Relaxed structures from a DFT study of the gas-phase abstraction Cu(acac)2 + Cl → Cu(CH3C(O)CHC(CH2)O)(acac) + HCl; acac: acetylacetonate

They can include metastable forms and fragments. Learned potentials proposed many of the starting structures.

The reactants' complex (10 C, 1 Cl, 1 Cu, 14 H and 4 O atoms, triplet), relaxed in ωB97X-D3(BJ):
30
pbc="F F F"
Cu -0.453 0.274 0.196
C 1.425 -0.641 3.807
H 2.44 -0.901 3.465
H 1.433 0.378 4.215
H 1.132 -1.366 4.58
C 0.514 -0.708 2.612
O 0.074 0.352 2.126
C 0.211 -2.008 2.053
H 0.689 -2.878 2.507
C -0.989 -2.233 1.274
C -1.523 -3.636 1.178
H -2.51 -3.629 0.699
H -1.575 -4.117 2.166
H -0.822 -4.216 0.555
O -1.573 -1.319 0.661
C -1.461 0.655 -3.852
H -2.556 0.671 -3.75
H -1.173 -0.37 -4.134
H -1.153 1.352 -4.643
C -0.838 0.981 -2.517
O -1.192 0.221 -1.561
C 0.053 2.063 -2.411
H 0.274 2.635 -3.311
C 0.644 2.475 -1.204
C 1.548 3.684 -1.189
H 1.16 4.411 -0.46
H 1.633 4.158 -2.175
H 2.546 3.374 -0.843
O 0.486 1.911 -0.075
Cl 1.554 -1.573 0.034
